With DFT (r2SCAN), we obtain for an O atom (bonded to 3 Ga; 3.76 Å from the defect) at interstitial H (charge -1; as H on metal; nearest metals Ga at 1.5 Å, In at 2.5 Å, Ga at 2.8 Å, Ga at 2.9 Å and Ga at 3.2 Å) in In-Ga-O in the amorphous phase (In:Ga at. ratio 1:5) (remark: not checked against measurements; a learned potential made the glass; usually not the lowest form at this charge; without the cell's charged background, about 0.2 eV higher per unit of positive charge; with the core hole its sign may differ) an O 1s binding energy shift without final-state effects, relative to the O average in the defect-free film of 0.17 eV and an initial-state O 1s core-level binding energy shift relative to the same atom in the defect-free structure of 0.15 eV. Calculations on an O atom (bonded to 2 Ga; to 2 Ga and 1 Zn without the defect; 3.49 Å from the defect) at interstitial H (charge -1; as H on metal; nearest metals Ga at 1.7 Å, Zn at 1.7 Å, Ga at 2.5 Å, In at 3.5 Å and In at 3.6 Å) in amorphous InGaZnO_x (In/Ga/Zn molar ratio 2/3/1) with DFT (r2SCAN) (remark: not checked against measurements; a learned potential made the glass; usually not the lowest form at this charge; includes a lasting rearrangement of the glass; without the cell's charged background, about 0.2 eV higher per unit of positive charge; with the core hole its sign may differ) yield an O 1s binding energy shift without final-state effects, relative to the O average in the defect-free film of -0.67 eV and an initial-state O 1s core-level binding energy shift relative to the same atom in the defect-free structure of -0.77 eV.